DFT results

1. Pu2TaRh9 in P-3m1: MS-PBEl (remark: doubtful: it includes the strain energy of another functional's geometry) ΔH_mix relative to PuRh3 (Pm-3m) and TaRh3 (Pm-3m) 16.90 meV atom⁻¹